First-principles data

HSE06 gives a substitutional bromine impurity at the oxygen site in dysprosium(III) oxide (Dy2O3) [Ia-3, no. 206] (μi = μi(pure element) for every species) (remark: a lower state may be missing; the guest's 4f shell is frozen; not checked against measurements) an energy of defect formation with the Fermi level at the gap centre of 4.19 eV, a ground-state defect charge for EF − EV = Eg/2 of 1 e, an E_form at the VBM (q = +1) of 1.46 eV, an E_form at the VBM (q = 0) of 6.19 eV and an E_form at the VBM (q = -1) of 11.59 eV.
HSE06 predicts that interstitial Au in BiSbTe3 [P2/m] (an ordered alloy, with the pure elements as reservoirs) (remark: an unsure finite-size correction; a lower state may be missing; not checked against measurements) has an energy of defect formation with the Fermi level at the gap centre of 0.68 eV, a ground-state defect charge for EF − EV = Eg/2 of 1 e and an E_form at the VBM (q = +1) of 0.36 eV.
r2SCAN with HSE06 band edges predicts that a substitutional cerium impurity at the gallium site in ordered Ga0.125Al0.875N [Cm, no. 8] (atomically ordered alloy, each species in equilibrium with its pure elemental phase) (remark: not checked against measurements) has an energy of defect formation with the Fermi level at the gap centre of 0.94 eV and a ground-state defect charge for EF − EV = Eg/2 of 1 e.
HSE06 predicts that a substitutional antimony impurity at the arsenic site in luzonite Ga0.75Al0.25As [P-43m, no. 215] (atomically ordered alloy, each species in equilibrium with its pure elemental phase) (remark: not checked against measurements) has an energy of defect formation with the Fermi level at the gap centre of 0.74 eV, a ground-state defect charge for EF − EV = Eg/2 of 0.00 e and an E_form at the VBM (q = 0) of 0.74 eV.
r2SCAN with HSE06 band edges gives a substitutional scandium impurity at the hafnium site in ordered Hf0.5Zr0.5O2 [P21, no. 4] (atomically ordered alloy, each species in equilibrium with its pure elemental phase) (remark: not checked against measurements) an energy of defect formation with the Fermi level at the gap centre of 0.83 eV and a ground-state defect charge for EF − EV = Eg/2 of -1 e.
HSE06 gives a substitutional copper impurity at the zirconium site in zirconium(IV) silicate (ZrSiO4) [I41/amd, no. 141] (μi = μi(pure element) for every species) (remark: a hybrid suits this metal reservoir poorly; not checked against measurements) an energy of defect formation with the Fermi level at the gap centre of 10.11 eV, a ground-state defect charge for EF − EV = Eg/2 of -2 e, an E_form at the VBM (q = +1) of 12.98 eV, an E_form at the VBM (q = -1) of 15.10 eV, an E_form at the VBM (q = -2) of 16.56 eV and an E_form at the VBM (q = -3) of 21.51 eV.
HSE06 gives Se on P's site in zinc-blende BP [F-43m] (with the pure elements as reservoirs) (remark: not checked against measurements) an energy of defect formation with the Fermi level at the gap centre of 1.83 eV, a ground-state defect charge for EF − EV = Eg/2 of 1 e and an E_form at the VBM (q = +1) of 0.85 eV.
rev-vdW-DF2 with HSE06 band edges gives a substitutional manganese impurity at the gallium site in ordered Ga0.875Al0.125As [F-43m, no. 216] (chemically ordered alloy, 4a site, 4 As neighbors, mean bond length 2.46 Å, elemental reservoirs) (remark: not checked against measurements) an energy of defect formation with the Fermi level at the gap centre of 1.14 eV and a ground-state defect charge for EF − EV = Eg/2 of -1 e.
HSE06 predicts that a substitutional germanium impurity at the antimony site in ordered AlSb0.125As0.875 [F-43m, no. 216] (atomically ordered alloy, each species in equilibrium with its pure elemental phase) (remark: not checked against measurements) has an energy of defect formation with the Fermi level at the gap centre of 0.84 eV, a ground-state defect charge for EF − EV = Eg/2 of -1 e, an E_form at the VBM (q = 0) of 1.33 eV and an E_form at the VBM (q = -1) of 1.67 eV.
rev-vdW-DF2 with HSE06 band edges predicts that a substitutional bismuth impurity at the aluminum site in ordered In0.25Al0.75As [P-43m, no. 215] (atomically ordered alloy, each species in equilibrium with its pure elemental phase) (remark: not checked against measurements) has an energy of defect formation with the Fermi level at the gap centre of 2.48 eV and a ground-state defect charge for EF − EV = Eg/2 of 0.00 e.
HSE06 predicts that a substitutional palladium impurity at the antimony site in orthorhombic antimony(III) selenide (Wyckoff 4c, CN = 5 (Se), d_avg = 2.84 Å, μi = μi(elemental phase)) (remark: a hybrid suits this metal reservoir poorly; not checked against measurements) has an energy of defect formation with the Fermi level at the gap centre of 0.34 eV, a ground-state defect charge for EF − EV = Eg/2 of -1 e, an E_form at the VBM (q = +1) of 0.29 eV, an E_form at the VBM (q = 0) of 0.49 eV, an E_form at the VBM (q = -1) of 1.06 eV and an E_form at the VBM (q = -3) of 3.32 eV.
HSE06 gives a substitutional cadmium impurity at the zinc site in ordered Mg0.5Zn0.5O [Pmc21, no. 26] (atomically ordered alloy, each species in equilibrium with its pure elemental phase) (remark: not checked against measurements) an energy of defect formation with the Fermi level at the gap centre of 1.34 eV, a ground-state defect charge for EF − EV = Eg/2 of 0.00 e and an E_form at the VBM (q = 0) of 1.34 eV.
HSE06 predicts that a tungsten interstitial in ordered Mg0.125Zn0.875Se [F-43m, no. 216] (atomically ordered alloy, each species in equilibrium with its pure elemental phase) (remark: a lower state may be missing; a hybrid suits this metal reservoir poorly; not checked against measurements) has an energy of defect formation with the Fermi level at the gap centre of 5.01 eV, a ground-state defect charge for EF − EV = Eg/2 of 2 e, an E_form at the VBM (q = +3) of 1.62 eV, an E_form at the VBM (q = +2) of 2.51 eV, an E_form at the VBM (q = +1) of 4.15 eV and an E_form at the VBM (q = 0) of 6.50 eV.
rev-vdW-DF2 with HSE06 band edges predicts that a substitutional carbon impurity at the selenium site in clausthalite (lead monoselenide) (μi = μi(pure element) for every species) (remark: not checked against measurements) has an energy of defect formation with the Fermi level at the gap centre of 5.08 eV and a ground-state defect charge for EF − EV = Eg/2 of -2 e.
HSE06 gives a substitutional gadolinium impurity at the aluminum site in YAl3N4 [Cm, no. 8] (chemically ordered alloy, 2a site, 4 N neighbors, mean bond length 1.96 Å, elemental reservoirs) (remark: the guest's 4f shell is frozen; not checked against measurements) an energy of defect formation with the Fermi level at the gap centre of -0.07 eV, a ground-state defect charge for EF − EV = Eg/2 of 0.00 e and an E_form at the VBM (q = 0) of -0.07 eV.
HSE06 gives a hydrogen interstitial in antiferroelectric lead zirconium oxide (μi = μi(pure element) for every species) (remark: a lower state may be missing; not checked against measurements) an energy of defect formation with the Fermi level at the gap centre of -0.09 eV, a ground-state defect charge for EF − EV = Eg/2 of 1 e, an E_form at the VBM (q = +1) of -2.05 eV and an E_form at the VBM (q = -1) of 4.04 eV.
r2SCAN+rVV10 with HSE06 band edges predicts that a tantalum interstitial in ordered Ga0.5Al0.5Sb [P-4m2, no. 115] (atomically ordered alloy, each species in equilibrium with its pure elemental phase) (remark: a lower state may be missing; not checked against measurements) has an energy of defect formation with the Fermi level at the gap centre of 3.20 eV and a ground-state defect charge for EF − EV = Eg/2 of 1 e.
HSE06 gives a substitutional silicon impurity at the sulfur site in ordered GeSe0.25S0.75 [P-1, no. 2] (ordered alloy, 2i site 3-fold coordinated by Ge, average bond length 2.44 Å, elemental reservoirs) (remark: not checked against measurements) an energy of defect formation with the Fermi level at the gap centre of 2.37 eV, a ground-state defect charge for EF − EV = Eg/2 of -2 e, an E_form at the VBM (q = +4) of 1.72 eV, an E_form at the VBM (q = +2) of 1.94 eV, an E_form at the VBM (q = +1) of 2.27 eV and an E_form at the VBM (q = 0) of 2.63 eV.
r2SCAN with HSE06 band edges predicts that a substitutional iron impurity at the zinc site in ordered ZnSe0.25S0.75 [P-43m, no. 215] (atomically ordered alloy, each species in equilibrium with its pure elemental phase) (remark: not checked against measurements) has an energy of defect formation with the Fermi level at the gap centre of 1.13 eV and a ground-state defect charge for EF − EV = Eg/2 of 0.00 e.
r2SCAN with HSE06 band edges gives Re on Al's site in MgAl2O4 spinel [Fd-3m] (with the pure elements as reservoirs) (remark: not checked against measurements) an energy of defect formation with the Fermi level at the gap centre of 6.14 eV and a ground-state defect charge for EF − EV = Eg/2 of 1 e.
r2SCAN with HSE06 band edges gives a substitutional cadmium impurity at the cerium site in cubic cerium(IV) oxide (μi = μi(pure element) for every species) (remark: not checked against measurements) an energy of defect formation with the Fermi level at the gap centre of 9.71 eV and a ground-state defect charge for EF − EV = Eg/2 of -2 e.
HSE06 predicts that a substitutional iron impurity at the lanthanum site in hexagonal lanthanum(III) oxide (μi = μi(pure element) for every species) (remark: a hybrid suits this metal reservoir poorly; not checked against measurements) has an energy of defect formation with the Fermi level at the gap centre of 5.02 eV, a ground-state defect charge for EF − EV = Eg/2 of 0.00 e, an E_form at the VBM (q = +3) of 3.04 eV, an E_form at the VBM (q = +2) of 3.56 eV, an E_form at the VBM (q = 0) of 5.02 eV and an E_form at the VBM (q = -1) of 8.15 eV.
HSE06 gives a substitutional bismuth impurity at the zinc site in sphalerite zinc telluride (μi = μi(pure element) for every species) (remark: not checked against measurements) an energy of defect formation with the Fermi level at the gap centre of 2.61 eV, a ground-state defect charge for EF − EV = Eg/2 of 1 e, an E_form at the VBM (q = +1) of 1.45 eV, an E_form at the VBM (q = 0) of 2.96 eV and an E_form at the VBM (q = -1) of 4.81 eV.
r2SCAN+rVV10 with HSE06 band edges predicts that an iron interstitial in cristobalite-like germanium(IV) selenide [I-42d, no. 122] (under the most favourable growth conditions for the dopant, Δμ_Fe = -0.36 eV relative to the elemental phase) (remark: a lower state may be missing; not checked against measurements) has an energy of defect formation with the Fermi level at the gap centre of 1.04 eV.